| crystal | symmetry | system | method | result |
|---|---|---|---|---|
| TaCoP | Pnma, orthorhombic | transition: Curie | r2SCAN linear response, Monte Carlo | Curie temperature by linear response 277 K |
| Cs4SeS3 | Pmm2 | - | DFT-r2SCAN | density 3.29 g/cm³; energy above competing phases 5 meV/atom; cohesive energy 2.89 eV/atom |
| anti-Ruddlesden-Popper Sr4Sb2O | I4/mmm, tetragonal | - | DFT-PBE | volume 31.0 Å³ per atom |
| Pa2O4S | R-3m, rhombohedral | gap: HSE06, wavelength: 589, thickness: 500 | an independent-particle absorption spectrum (r2SCAN, shifted to HSE06's gap) | calculated height of the onset of absorption above the band gap 0.19 eV; spread of the onset of absorption between polarisations 0.00 eV; absorption coefficient at 589 nm 0.00 per μm; limiting solar efficiency of a film 500 nm thick 10.4 %; refractive index at 589 nm 3.17; birefringence at 589 nm 0.017 |